Calculated properties

Calculations on the etch step (*N)2SiF2 + FNO(g) → (*N)SiF3 + *N(NO) (FNO breaking the Si-N back bond; once the site has reacted with 1 HF; the site also has a dative bond to *NH2) on β-Si3N4(0001) with 6.0 F and 6.0 NH per nm² (1.50 nm² cell) with r²SCAN+rVV10 (remark: not checked against measurements; other bonds change too) yield a reaction energy (from the separated reactants to the product, at the best site found) of -0.83 eV.
Calculations on the reaction Si2H6* → 2 SiH3* on Si-terminated MnP-type RhSi(011) (axes b < a < c) precovered with 8.8 Cl per nm² (1.58 nm² of surface per periodic cell) with optB88-vdW//rev-vdW-DF2 (remark: not checked against measurements; an adsorbed state may be short-lived) yield a reaction energy (each species adsorbed separately) of -1.13 eV.
With r²SCAN+rVV10//rev-vdW-DF2, we obtain for dissociation of adsorbed Al(dmap)I2 into adsorbed AlI2 and adsorbed dmap on Al-terminated NiAl(100) (dmap: 1-dimethylamino-2-propoxide) (remark: this method puts whole depositions too far uphill; an adsorbate has partly split) a reaction energy (each species adsorbed separately) of 0.20 eV.
With RPBE//rev-vdW-DF2, we obtain for the reaction BH3* + I* → BH2* + HI* on Cu(111) (remark: not checked against measurements) a reaction energy (each species adsorbed separately) of 1.85 eV.
With optB88-vdW//rev-vdW-DF2, we obtain for the splitting of surface-bound MoO2Br2 into surface-bound MoOBr2 and one oxygen adatom on the molybdenum/silicon-terminated (110) face of tetragonal MoSi2 (remark: this method puts whole depositions too far uphill) a reaction energy (each species adsorbed separately) of -0.37 eV.
Calculations on the reaction AlH(EtCp)* → Al(EtCp)* + H* on Al-terminated Ni2Al3(10-11) with rev-vdW-DF2 (remark: this method puts whole depositions too far uphill) yield a reaction energy (each species adsorbed separately) of -0.22 eV.
Calculations on the reaction OH* → H* + O* on Rh(111) precovered with 9.9 O per nm² (1.01 nm² cell) with RPBE//rev-vdW-DF2 (remark: not checked against measurements; the layer rearranges into a higher form than its reference, and a lower one may exist; the search may have missed a lower arrangement of the layer) yield a reaction energy (each species adsorbed separately) of 0.69 eV.
Calculations on the reaction Ru(acac)2(CO)2* → Ru(acac)(CO)2* + acac* on Al/Ru-terminated RuAl(110) (acac: acetylacetonate) with RPBE//rev-vdW-DF2 (remark: this method puts whole depositions too far uphill) yield a reaction energy (each species adsorbed separately) of -1.40 eV.
With RPBE//rev-vdW-DF2, we obtain for the reaction RuO(cymene)* → Ru(cymene)* + O* on Ru(10-11) (cymene: p-cymene) (remark: this method puts whole depositions too far uphill; an adsorbate's ring lies on the surface, and has nearly left its metal) a reaction energy (each species adsorbed separately) of -1.11 eV.
With optB88-vdW//rev-vdW-DF2, we obtain for the dissociation of adsorbed Ir(CH2CHCH2) into adsorbed Ir(CH2CHCH) and H on Ir(100) (remark: this method puts whole depositions too far uphill) a reaction energy (each species adsorbed separately) of -0.20 eV.
Calculations on the reaction Ga(C2H5)2* → GaC2H5* + H* + C2H4(g) (β-hydride elimination; the group's β H atom goes to a surface As atom that is two bonds from its site) at a threefold atom at the trench's edge and the dimer atom that it bears (Ga-H and As-Ga(C2H5)2) on otherwise clean GaAs(001)-β2(2×4) (2.55 nm² cell) with RPBE//r²SCAN+rVV10 (remark: not checked against measurements; the initial surface has a lower form) yield a reaction energy (to the separated products) of 1.80 eV and a reaction energy (to the adsorbed products, before desorption) of 1.73 eV.
Calculations on the reaction SiClF3* → SiClF2* + F* on Si-terminated ZrSi2(021) (axes c < a < b) with r²SCAN+rVV10//rev-vdW-DF2 (remark: not checked against measurements) yield a reaction energy (each species adsorbed separately) of -0.94 eV.
Calculations on adsorbed CHNH → adsorbed CNH + adsorbed H on η2-CuAl(001) with Al/Cu termination, lattice axes labelled so that b < c < a with rev-vdW-DF2 (remark: not checked against measurements) yield a reaction energy (each species adsorbed separately) of 1.14 eV.
With HSE06-D3(BJ)//r²SCAN+rVV10, we obtain for the ligand transfer F* + SiBr(CH3)3 → Br* + SiF(CH3)3, which hands Br to a top Ga atom (originally bonded to 3 F and 2 O) on (010) surface of fluorinated β-Ga2O3, 11.6 F atoms/nm² (simulation cell with a 1.37 nm² cross-section parallel to the surface) (remark: not checked against measurements; the ligand ends on another atom; the surface is metastable, as it has a lower form) a reaction energy (from the separated reactants to the separated products) of -0.93 eV and a desorption energy of the gaseous product of 0.52 eV.
With RPBE//rev-vdW-DF2, we obtain for the surface reaction CNH_ads → CN_ads + H_ads on Ti5Si3(0001), Si/Ti termination (remark: not checked against measurements; the program warned about an electronic state; an adsorbed atom has sunk below the surface) a reaction energy (each species adsorbed separately) of -1.24 eV.
With r²SCAN on r²SCAN+rVV10 geometries, we obtain for the reaction La-O + H2S → La-SH + H-O of one molecule with one La-O bond in amorphous-phase La2Si2O7 (lowest value found among bonds of this type) (remark: the same calculation in r2SCAN+rVV10 missed its lab check on reaction energies; a learned potential made the glass; the search is unsure in glasses with a metal; the attacked bond doesn't fully break) a reaction energy (from the free gas and the empty glass, negative if favourable) of -0.77 eV.
With r²SCAN+rVV10//rev-vdW-DF2, we obtain for Hf(NH3)F2* dissociation into HfF2* and NH3* on the Hf/N-terminated HfN(100) surface (remark: this method puts whole depositions too far uphill) a reaction energy (each species adsorbed separately) of 0.08 eV.
With HSE06-D3(BJ)//r²SCAN+rVV10 with a ωB97M-V cluster correction, we obtain for the etch step (*Si)3Si(OH) + HCl(g) → (*Si)2SiCl(OH) + *SiH (HCl breaking the Si-Si back bond) on OH-passivated Si(111) with one OH per outermost Si atom (computational cell spanning 1.15 nm² in the surface plane) (remark: not checked against measurements) a reaction energy (from the separated reactants to the product) of -0.20 eV.
With rev-vdW-DF2//r²SCAN+rVV10, we obtain for the reaction SiHCl* → SiCl* + H* (decomposition of an adsorbed fragment; the group's H moves to a surface Ge atom that is bonded to its site) bridging neighbouring atoms of two dimers in one row (Si and Si) on otherwise uncovered Si0.5Ge0.5(001)-2×1, commensurate with the silicon lattice at −2.0% strain (cell cross-section 2.36 nm² parallel to the surface) (remark: not checked against measurements; one random arrangement of the alloy; the reference surface relaxed to a lower form) a reaction energy of 0.28 eV and a reaction energy (to the product, at the best site found) of 0.00 eV.
Calculations on the reaction O-AlMe2* + Me2NNH2 → O-AlMe(NHNMe2)* + CH4 (co-reactant's ligand exchange; following O-H* + AlMe3 → O-AlMe2* + CH4; the grafted Al is bonded to one O and one OH of the surface) on α-cristobalite SiO2(101) surface with 4.9 single silanol groups/nm² (calculated in a cell of 1.63 square nanometers) with rev-vdW-DF2//r²SCAN+rVV10 (remark: not checked against measurements) yield a reaction energy (from the separated reactants to the separated products, at the best site found) of -1.47 eV and a reaction energy (from the separated reactants to the adsorbed products, before desorption) of -0.98 eV.
Calculations on SiH3SiH2SiH2* dissociation into SiH2SiH2* and SiH3* on the Co/Si-terminated CoSi2(110) surface with RPBE//rev-vdW-DF2 (remark: not checked against measurements; a bond is so stretched that an adsorbate may be little more than its pieces) yield a reaction energy (each species adsorbed separately) of -0.95 eV.
Calculations on the reaction Ta(NH2)Cp2* + H* → Ta(NH2)(Cp)* + CpH* on N-terminated ε-TaN(10-11) with rev-vdW-DF2 (remark: this method puts whole depositions too far uphill) yield a reaction energy (each species adsorbed separately) of -0.39 eV.
Calculations on the reaction Si-CH3 + H2S → Si-SH + CH4 of one molecule with one Si-CH3 bond in Si22C22O33H66 supercell representing low-k OSG (SiCOH) with one terminal methyl per Si (lowest value found among bonds of this type) with r²SCAN+rVV10 (remark: this method missed its lab check on reaction energies; the glass is a bond-switching model) yield a reaction energy (from the free gas and the empty glass, with the by-product removed to the gas, negative if favourable) of -0.81 eV.
Calculations on the reaction Bi (second layer) + Si (top layer) → Bi (top layer) + Si (second layer) (direct exchange between the top two layers; the two bonded atoms swap places directly, with no adatom or vacancy to help) on clean Si(001)-2×1, strained by +3.0% in its plane (2.51 nm² cell) with r²SCAN+rVV10 (remark: not checked against measurements; a bare dimer is flat rather than buckled in some state; on this stretched face a flat dimer may be lower) yield a reaction energy (to the product, at the best site found) of -1.42 eV.
Calculations on the reaction O-H* + AlMe2Cl → O-AlMeCl* + CH4 (first ligand exchange) on a-HfO2 (6.7 OH/nm²) (calculated in a cell of 1.19 square nanometers) with r²SCAN+rVV10 (remark: not checked against measurements; one patch of a glass that a learned potential made; other bonds change too) yield a reaction energy (from the separated reactants to the separated products) of -3.33 eV, a reaction energy (from the separated reactants to the adsorbed products, before desorption) of -3.55 eV and a desorption energy of the gaseous product of 0.22 eV.
With r²SCAN+rVV10, we obtain for the reaction O-H* + O-Zr(C5H5)(NMe2)2* → (O)2Zr(C5H5)(NMe2)* + HNMe2 (later ligand exchange; following O-H* + ZrCp(NMe2)3 → O-Zr(C5H5)(NMe2)2* + HNMe2; the grafted Zr is bonded to one O of the surface; one surface proton has also moved) on a-Ta2O5 with 4.7 OH/nm² (cell cross-section 1.27 nm² parallel to the surface) (remark: not checked against measurements; one patch of a glass that a learned potential made; the starting surface has a lower form) a reaction energy (to the separated products) of -0.09 eV, a reaction energy (to the separated products, at the best site found) of -0.45 eV, a reaction energy (to the adsorbed products, before desorption) of -1.03 eV and a desorption energy of the gaseous product of 0.93 eV.
Calculations on the reaction Ta-N + NH3 → Ta-NH2 + H-N of one molecule with one Ta-N bond in amorphous-phase Ta3N5 (for a single typical 2.08 Å bond, target Ta 6-fold coordinated by N, leaving N 4-fold by Ta at 99°, 103° and 110° to the bond) with r²SCAN+rVV10 (remark: this method missed its lab check on reaction energies; a learned potential made the glass; other bonds change too; the search is unsure in glasses with a metal; the molecule splits at another bond first; the attacked bond doesn't fully break; the search may have missed a lower form) yield a reaction energy (from the free gas and the empty glass, negative if favourable) of 1.56 eV.
Calculations on the reaction Si-H + NH3 → Si-NH2 + H2 of one molecule with one Si-H bond in amorphous hydrogenated silicon-rich nitride (SiN:H) with 13 atomic percent hydrogen (simulation cell Si52N56H16) (cleavage of one 1.48 Å bond chosen for a low-lying transition state, between an attacked Si bonded to 1 H and 3 N and a leaving H bonded to 1 Si) with r²SCAN on r²SCAN+rVV10 geometries (remark: the same calculation in r2SCAN+rVV10 missed its lab check on reaction energies; the glass is a bond-switching model) yield a reaction energy (from the free gas and the empty glass, with the by-product removed to the gas, negative if favourable) of -0.48 eV.
With r²SCAN+rVV10//rev-vdW-DF2, we obtain for SiH2I2* → SiH2I* + I* on Si-terminated TaSi2(10-12) with 6.5 I nm⁻² preadsorbed (1.53 nm² of surface per periodic cell) (remark: not checked against measurements; the surface itself rearranges; an adsorbed state may be short-lived; it may split as it lands; the layer rearranges into a higher form than its reference, and a lower one may exist; the search may have missed a lower arrangement of the layer) a reaction energy (each species adsorbed separately) of 1.55 eV.
With r²SCAN+rVV10, we obtain for the ligand transfer F* + TiCl4 → Cl* + TiFCl3, which hands Cl to a top Sc atom (originally bonded to 5 F; already with 1 Cl in place of as many F) on fivefold-coordinated site on ScF3(100) (simulation cell with a 1.62 nm² cross-section parallel to the surface) (remark: not checked against measurements; other bonds change too) a reaction energy (from the separated reactants to the separated products) of 0.01 eV.
With optB88-vdW//rev-vdW-DF2, we obtain for the reaction Pt(MeCp)(CH3)3* + H* → Pt(MeCp)(CH3)2* + CH4* on Pt(111) (remark: this method puts whole depositions too far uphill; an adsorbate's ring lies on the surface, and has nearly left its metal) a reaction energy (each species adsorbed separately) of -2.01 eV.
With r²SCAN+rVV10//rev-vdW-DF2, we obtain for the reaction Si2H6* → SiH3SiH2* + H* on Si-terminated tetragonal WSi2(112) precovered with 9.6 Si per nm² (1.24 nm² cell) (remark: not checked against measurements; the surface itself rearranges) a reaction energy (each species adsorbed separately) of -1.12 eV.